Ca₂Ge [No. 62], Ge-site vacancy
functional: r2SCAN with HSE06 band edges
remark: further charges may be stable
(2+/+) defect level above the top of the valence band: 0.35 eV
(2+/+) defect level below the bottom of the conduction band: 0.39 eV
(+/0) defect level above the top of the valence band: 0.58 eV
(+/0) defect level below the bottom of the conduction band: 0.16 eV